Computed values

Formula & Space group & System & Theory & Volume [Å³/atom] \\
\hline
BaSr3Te4 & Pm-3m & - & PBEsol+D3 & 36.9 \\
Ba3Lu2O7 & I4/mmm & external pressure of 12 GPa & SG4 & 15.0 \\
RuCu3 & Pmmm & - & TM & 12.0 \\
Al5AsSb4 & R3m & uniaxial strain ∥ [1-100]: +2% & DFT-r2SCAN & 28.4 \\
Ta5W & Cmmm & - & DFT-r2SCAN & 17.6 \\
Be5Pt & F-43m & -2.4% biaxial strain parallel to (001) & PET-OMat-S (machine-learned potential) & 8.5 \\
Mg3Pd2CuGa3 & P-62m & - & DFT-r2SCAN & 15.9 \\
Mg4ZnAl & I422 & - & BLYP+SOC & 21.4 \\